Q: What does DFT-r2SCAN give for CsNiO2 in I-42d, No. 122?
A: The cell volume per atom is 18 Å^3/atom.

Task: estimate the DFT-r2SCAN result for Co3C2 in P-3m1, No. 164.
Answer: cell volume per atom 9 Å^3/atom

Q: What does DFT-r2SCAN give for Mg5VO6 in P-3m1, No. 164?
A: The cell volume per atom is 9 Å^3/atom.

Task: estimate the DFT-HSE06 result for CdFe2Te4 in I-4, No. 82.
Answer: cell volume per atom 32 Å^3/atom

Task: estimate the r2SCAN+U result for NaCu2ScF8 in I422.
Answer: cell volume per atom 11 Å^3/atom

Task: estimate the r2SCAN+U result for Cs4BiCu6SbF22 in Pm.
Answer: cell volume per atom 17 Å^3/atom

Q: What does r2SCAN+rVV10 give for GeTeSe in I41/acd?
A: The cell volume per atom is 31 Å^3/atom.

Q: What does r2SCAN+U give for Y3MnO6 in P2_1/c, No. 14?
A: The cell volume per atom is 13 Å^3/atom.